{"compound": "polar Pca2₁ HfO₂ containing Co on 3.12% of cation sites together with compensating O-site vacancies on 1.56% of O sites", "system": "cell and ions relaxed to zero stress, single Hf₃₁CoO₆₃ SQS cell", "method": "r2SCAN+rVV10", "average Bader charge of Co [e]": 1.36, "average Bader charge of Hf [e]": 2.73, "average Bader charge of O [e]": -1.36}
{"compound": "antipolar o-ZrO₂ (Pbca) with 6.25% Co cation substitution compensated by 3.12% vacancies on the O sublattice", "system": "cell and ions relaxed to zero stress, single Zr₃₀Co₂O₆₂ SQS cell", "method": "r2SCAN+rVV10", "average Bader charge of Co [e]": 1.36, "average Bader charge of Zr [e]": 2.68, "average Bader charge of O [e]": -1.34}
{"compound": "vacancy-compensated Co-doped Hf₀.₅Zr₀.₅O₂ (monoclinic, P21/c) with 9.38% Co on cation sites and 4.69% vacancies on O sites", "system": "cell and ions relaxed to zero stress, single Zr₁₅Hf₁₄Co₃O₆₁ SQS cell", "method": "r2SCAN+rVV10", "average Bader charge of Co [e]": 1.37, "average Bader charge of Hf [e]": 2.71, "average Bader charge of Zr [e]": 2.68, "average Bader charge of O [e]": -1.35}